DFT results

r2SCAN+rVV10 gives Fe₅Ni [P3̄m1, no. 164] (partner: Zn(0001), face: (1 1 0)) a work of adhesion to Zn(0001) by r2SCAN+rVV10 of 3.18 J/m².
r2SCAN+rVV10 with HSE06 band edges gives F-43m InP(110) on F-43m TiCoSb(110) a valence offset (film less substrate) of -0.604 eV and a conduction offset (film less substrate) of -0.622 eV.